GGA-PBEsol gives Al5Ni in #12 an electronic density of states near the Fermi level (within about 0.2 eV) of 0.388 states/eV per atom.

GGA-PBEsol predicts that NbZr2TiSi4 in #47 (biaxial ε∥ = -2.4%, (001) plane) has an electronic density of states near the Fermi level (within about 0.2 eV) of 0.465 states/eV per atom, an E_strain of 9.900 meV per atom and a mean biaxial stress (tension positive) of -3.920 GPa.

r²SCAN predicts that AlPtMnTa in #216 has an electronic density of states near the Fermi level (within about 0.2 eV) of 0.578 states/eV per atom, a ⟨vF⟩ of 2.648 10⁵ m/s, a near-EF spin polarization of 67.41 % and a max. atomic spin moment ms of 0.956 μB.

GGA-PBE predicts that NbCrCN in #160 (remark: doubtful) has an electronic density of states near the Fermi level (within about 0.2 eV) of 0.306 states/eV per atom and a near-EF spin polarization of -25.60 %.

AM05 gives MoSi2-type CuHf2 an electronic density of states near the Fermi level (within about 0.2 eV) of 0.488 states/eV per atom and a ⟨vF⟩ of 4.250 10⁵ m/s.

revPBE predicts that NbVSi2 in #47 has an electronic density of states near the Fermi level (within about 0.2 eV) of 0.642 states/eV per atom and a ⟨vF⟩ of 4.940 10⁵ m/s.

GGA-PBEsol gives Ge2In2STe4 in #8 (at 2 gigapascals) an electronic density of states near the Fermi level (within about 0.2 eV) of 0.334 states/eV per atom.

r²SCAN gives Al3Cu2Ir in #42 (at 6 gigapascals) an electronic density of states near the Fermi level (within about 0.2 eV) of 0.291 states/eV per atom.

PW91 gives infinite-layer CoCaO2 in #123 (-1% axial strain in the [100] direction) an electronic density of states near the Fermi level (within about 0.2 eV) of 0.767 states/eV per atom, a ⟨vF⟩ of 2.669 10⁵ m/s, a near-EF spin polarization of -72.88 % and a max. atomic spin moment ms of 1.597 μB.

rVV10 gives Co2Au3In3 in P3m1 (-3% uniaxial strain along [0001]) an electronic density of states near the Fermi level (within about 0.2 eV) of 0.611 states/eV per atom, a near-EF spin polarization of -33.11 %, a max. atomic spin moment ms of 1.798 μB and a σ_uniaxial (tensile > 0) of -0.949 GPa.

GGA-PBE predicts that CuAgO4 in #38 (at 7.5 gigapascals) has an electronic density of states near the Fermi level (within about 0.2 eV) of 0.696 states/eV per atom.

GGA-PBE gives AgSb3 in Pm-3m (remark: doubtful) an electronic density of states near the Fermi level (within about 0.2 eV) of 0.601 states/eV per atom and a ⟨vF⟩ of 6.459 10⁵ m/s.

LDA predicts that ZnAu6Mg in #123 has an electronic density of states near the Fermi level (within about 0.2 eV) of 0.324 states/eV per atom.

LDA predicts that CrNbSe4 in P-6m2 (remark: doubtful) has an electronic density of states near the Fermi level (within about 0.2 eV) of 0.492 states/eV per atom.

WC gives B2 RuAl in Pm-3m an electronic density of states near the Fermi level (within about 0.2 eV) of 0.784 states/eV per atom and a ⟨vF⟩ of 5.619 10⁵ m/s.

LDA gives InCuLiS3 in #44 an electronic density of states near the Fermi level (within about 0.2 eV) of 0.378 states/eV per atom.

PW91 gives Pd2GeBi in #8 (+0.5% axial strain in the [100] direction) an electronic density of states near the Fermi level (within about 0.2 eV) of 0.354 states/eV per atom.

GGA-PBE gives IrSrBa2O6 in #225 (remark: not the ground state) an electronic density of states near the Fermi level (within about 0.2 eV) of 0.279 states/eV per atom, a near-EF spin polarization of 28.21 % and a max. atomic spin moment ms of 1.418 μB.

LDA gives rock salt AlP in #225 an electronic density of states near the Fermi level (within about 0.2 eV) of 0.329 states/eV per atom and a ⟨vF⟩ of 6.662 10⁵ m/s.

r2SCAN+rVV10 predicts that HFeSe2 in #58 has an electronic density of states near the Fermi level (within about 0.2 eV) of 0.146 states/eV per atom, a near-EF spin polarization of -14.51 % and a max. atomic spin moment ms of 0.772 μB.

LDA predicts that AgCu2Sn in Pm has an electronic density of states near the Fermi level (within about 0.2 eV) of 0.240 states/eV per atom.

GGA-PBE gives VPtLa2O6 in #123 an electronic density of states near the Fermi level (within about 0.2 eV) of 0.449 states/eV per atom, a near-EF spin polarization of 78.55 % and a max. atomic spin moment ms of 1.551 μB.

PBE+D4 predicts that Ga in I-43d has an electronic density of states near the Fermi level (within about 0.2 eV) of 0.396 states/eV per atom.

GGA-PBEsol predicts that NiZrHfP in #11 has an electronic density of states near the Fermi level (within about 0.2 eV) of 0.724 states/eV per atom.

GGA-PBEsol predicts that Rh3Pt5 in #139 has an electronic density of states near the Fermi level (within about 0.2 eV) of 1.746 states/eV per atom.

r2SCAN+rVV10 gives Ga2SeTe2 in #166 an electronic density of states near the Fermi level (within about 0.2 eV) of 0.322 states/eV per atom.

WC predicts that FeZr2B2 in #127 ([001]–[100] shear strain: +3.6%) has an electronic density of states near the Fermi level (within about 0.2 eV) of 0.378 states/eV per atom, a near-EF spin polarization of -0.73 % and a max. atomic spin moment ms of 0.422 μB.

GGA-PBEsol predicts that Nb3Ta2C5 in #71 (+1.5% axial strain in the [100] direction) has an electronic density of states near the Fermi level (within about 0.2 eV) of 0.347 states/eV per atom, an E_strain of 3.924 meV per atom and a σ_uniaxial (tensile > 0) of 7.623 GPa.

r²SCAN gives Bi4Mn2MgCa in #25 (remark: doubtful) an electronic density of states near the Fermi level (within about 0.2 eV) of 0.211 states/eV per atom.

GGA-PBEsol gives HgSnS2 in #123 an electronic density of states near the Fermi level (within about 0.2 eV) of 0.238 states/eV per atom.

LDA predicts that Ir3Zr2Li3B in #160 has an electronic density of states near the Fermi level (within about 0.2 eV) of 0.578 states/eV per atom.

LAK predicts that Ag3Ni in #221 (remark: doubtful) has an electronic density of states near the Fermi level (within about 0.2 eV) of 0.503 states/eV per atom.